Computed values

Sr2Ga2Al [C2/m, no. 12], (010) face, 6.9 Å thick layer by SOGGA -> electronic density of states near the Fermi level (within about 0.2 eV) 0.566 states/eV per atom
Ti4NiAl7 [Immm, no. 71], (001) face, 6.0 Å thick layer by PBEsol -> electronic density of states near the Fermi level (within about 0.2 eV) 0.919 states/eV per atom
CoAu3Al6 [P3m1, no. 156], (11-20) face, 8.5 Å thick layer by PBEsol -> electronic density of states near the Fermi level (within about 0.2 eV) 0.323 states/eV per atom
TaRh [P4/nmm, no. 129], (001) face, 6.0 Å thick layer by PBEsol (remark: doubtful) -> electronic density of states near the Fermi level (within about 0.2 eV) 1.364 states/eV per atom
In2Se, thin (001)-oriented layer, approximately 9 Å thick, with Tl on the outermost In sites by PBEsol -> electronic density of states near the Fermi level (within about 0.2 eV) 0.223 states/eV per atom
ScZrZn2 [Cmcm, no. 63], (010) face, 4.7 Å thick layer by PBEsol -> electronic density of states near the Fermi level (within about 0.2 eV) 1.466 states/eV per atom
Sr6InAl [I4/mmm, no. 139], (100) face, 5.7 Å thick layer by r2SCAN (remark: doubtful) -> electronic density of states near the Fermi level (within about 0.2 eV) 0.810 states/eV per atom
Y6In2C [Fm-3m, no. 225], (111) face, 11.2 Å thick layer by HISS -> electronic density of states near the Fermi level (within about 0.2 eV) 0.499 states/eV per atom
IrZn2Ge [P63/mmc], (0001) surface, 16.4 Å film by rev-vdW-DF2 -> electronic density of states near the Fermi level (within about 0.2 eV) 0.213 states/eV per atom
V2ZnN [P63/mmc, no. 194], (10-10) face, 9.9 Å thick layer by PBEsol -> electronic density of states near the Fermi level (within about 0.2 eV) 0.608 states/eV per atom
In2Ga2STe3 [R3m, no. 160], (11-20) face, 8.3 Å thick layer by AM05 -> electronic density of states near the Fermi level (within about 0.2 eV) 0.290 states/eV per atom
Mg3ZnAl3 [P63/m, no. 176], (0001) face, 11.7 Å thick layer by HSE06 -> electronic density of states near the Fermi level (within about 0.2 eV) 0.293 states/eV per atom
Hf2Zn [I4/mmm], (100) surface, 8.0 Å film by PBEsol -> electronic density of states near the Fermi level (within about 0.2 eV) 1.114 states/eV per atom
YZr2N3 [I4/mmm, no. 139], (001) face, 7.0 Å thick layer by TM -> electronic density of states near the Fermi level (within about 0.2 eV) 0.237 states/eV per atom
ScGe3 [Cmcm, no. 63], (001) face, 3.8 Å thick layer by PBEsol -> electronic density of states near the Fermi level (within about 0.2 eV) 0.249 states/eV per atom
Pd5Se [C2/m, no. 12] by OFR2 -> electronic density of states near the Fermi level (within about 0.2 eV) 0.775 states/eV per atom